Calculated properties

Within PBEsol+DMFT, a Ru atom occupying an Al lattice site (Ru_Al) in B2 RhAl (3.12% Ru) is found to have a largest long-lived d-shell local moment in the paramagnetic state of 0.798 μ_B and a largest instantaneous d-shell moment m_inst of 1.651 μ_B.